Computed values

crystal	theory	remark	result
C2/c Bi2Se3O10(110) on Fm-3m RbCl(100)	r2SCAN+rVV10	-	work of interfacial separation 0.25 J/m^2; shortest nearest-neighbour distance across the interface 2.70 Å; interface dipole potential 0.71 eV
Cu₃TaS₄(110) (P4̄3m) covered by ZrTe₃(101̄) (P2₁/m)	r2SCAN+rVV10	this method failed a lab check: work of separation	work of interfacial separation 0.61 J/m^2